Calculated properties

C replacing O, with added H, close to the interface of the a-SiO2/a-InGaZnO4 heterostructure, model no. 2, z = 6.6 Å into amorphous InGaZnO4, with z = 0 at interface 1; HSE06 (remark: one site in one model; not checked against measurements); binding energy (positive if bound) relative to a free H atom (charge -1 before and after): 3.72 eV